Computed values

Within PET-MAD-S 1.6 (machine-learned potential), CsAuBr₆ (space group R-3) is found to have a ΔEf of -0.7 eV per atom.
Within r²SCAN+rVV10, Ti₂V₂Ru (space group R-3m) is found to have a ΔEf of -0.2 eV per atom.